First-principles data

| crystal | symmetry | system | functional | remark | result |
|---|---|---|---|---|---|
| PbSnI2Br2 | - | sheet | PBE | - | CBM depth below vacuum 4.21 eV |
| LaB<sub>2</sub>O<sub>4</sub>Cl | P-1 | point defect Ge<sub>B</sub> (site 1 of 2), sublattice concentration 1/8 | HSE06@PBE | - | calculated largest E<sub>g</sub> near the Fermi energy 3.259 eV; calculated energy of the lowest unoccupied state relative to the highest occupied state 1.649 eV; net spin magnetic moment per cell 1 μ_B; maximum local spin moment 0.218 μ_B |
| beta-Sn<sub>3</sub>N<sub>4</sub> | - | - | PBE | doubtful: the gap is so narrow that the bands may be inverted | harmonic mean of the directional hole effective masses 3.129 m_e |
| delafossite CoPdO<sub>2</sub> | R-3m | point defect Vac<sub>O</sub>[0], 28-atom simulation cell | PBEsol | - | mean radial displacement of the defect's first coordination shell (positive outward) -0.099 angstrom; maximum displacement of a host atom from its unrelaxed position 0.193 angstrom |